DD-RSH-CAM run on ordered Mg0.25Zn0.75Se (P-43m, No. 215), Ga_Zn, alloy with ordered site occupancies finished: distance from the Ga atom to its nearest neighbour, Se (charge +1) = 2.42 Å, displacement of the Ga atom from the lattice site (charge +1) = 0.00 Å, distance from the Ga atom to its nearest neighbour, Se (charge -1) = 2.59 Å, displacement of the Ga atom from the lattice site (charge -1) = 1.57 Å